First-principles data

[r²SCAN+rVV10] SrF₂(111) (Fm3̄m)/CdS(111)B (F4̄3m) interface, coincidence cell 3: work of separation = 0.605 J/m2, closest atomic contact across the interface = 2.49 Å, potential step due to the interface dipole = -0.605 eV
[r²SCAN+rVV10] NaF(100) (Fm3̄m)/NaErS₂(101̄1) (R3̄m) interface: work of separation = 0.394 J/m2, closest atomic contact across the interface = 2.17 Å, potential step due to the interface dipole = -0.835 eV
[r²SCAN+rVV10] KBr(100) (Fm3̄m)/FeSi(100) (P2₁3) interface: work of separation = 0.818 J/m2, closest atomic contact across the interface = 2.56 Å, potential step due to the interface dipole = -1.78 eV
[r²SCAN+rVV10] interface between V(110) and Ta₂O₅(100) (remark: this method failed a lab check: a work of adhesion's change between two substrates): work of separation = 2.89 J/m2, adhesion energy W_ad (capped at twice the metal's surface energy) = 2.89 J/m2, contact angle θ = 90.6 degrees